[HSE06 with spin–orbit coupling] Na2Mg(CO3)2 (space group R-3), holes (remark: The holes are so heavy that they may hop rather than move in bands, which the calculation assumes): thermopower at room temperature for a doping level of 1e+18 cm⁻³ = 820 uV/K, thermopower at room temperature for a doping level of 1e+19 cm⁻³ = 621 uV/K, thermopower at room temperature for a doping level of 1e+20 cm⁻³ = 423 uV/K, thermopower at room temperature for a doping level of 1e+21 cm⁻³ = 223 uV/K